Simulation summary

r2SCAN+rVV10 gives one Cl2 molecule in borophosphosilicate glass (Si28B6P4O75, B:P:Si = 3:2:14) (at one cell's bottleneck, in a ring of 7 Si, 3 B, 1 P and 11 O atoms, centred 1.73 Å from the nearest atom of the undisturbed glass, closest contact Cl to B 2.62 Å) (remark: not checked against measurements; the glass is a bond-switching model; bonds of the glass change) a permeation barrier (highest point on the lowest-barrier path through the glass, relative to the free gas) of 1.58 eV, an E_a for diffusion (highest transition state on the easiest route through the glass vs. the most stable site) of 2.06 eV and a zero-point energy (ZPE) correction to the energy barrier for permeation of 0.04 eV.

PBE0-D3(BJ) on r2SCAN+rVV10 geometries gives the reaction P-O + NH3 → P-NH2 + H-O of one molecule with one P-O bond in P-doped amorphous SiO2 (PSG) with eight Si atoms for every P atom (simulation cell Si32P4O74) (one representative 1.56 Å P–O bond in a 143° P–O–Si linkage, with 4 O ligands on the attacked P and 1 P and 1 Si on the leaving O) (remark: barely checked against measurements; the glass is a bond-switching model; other bonds change too; probably about 0.2 eV too low, to judge by coupled cluster on molecules; the highest of 2 saddles; the H passes by way of another atom; includes the molecule's move from another atom, where it may react more easily; a higher saddle may lie on the way) an activation energy relative to the molecule's lowest-energy state next to the bond of 2.12 eV.

rev-vdW-DF2//r2SCAN+rVV10 gives the reaction tBuCOOH → C5H9O2* + H* (by C-H scission; tBuCOOH = pivalic acid) on bare Mo(110) slab (1.12 nm² of surface per supercell) (remark: r2SCAN+rVV10 missed its lab check on barriers) an activation barrier relative to the adsorbed state of 0.89 eV and an E_TS − E(separated reactants) of -0.98 eV.

HSE06 on r2SCAN geometries gives an In atom (bonded to 5 O; to 6 O without the defect; 2.63 Å from the defect) at an O vacancy (charge +2; the missing O was bonded to 3 In; nearest metals In at 2.1 Å, In at 2.6 Å, In at 3.4 Å, In at 3.5 Å and In at 3.5 Å) in amorphous In-Zn oxide (In:Zn = 2:1) (remark: such values missed their lab check, which had only other elements; a learned potential made the glass) a ¹¹⁵In quadrupole coupling C_Q (eQV_zz/h) of 207 MHz.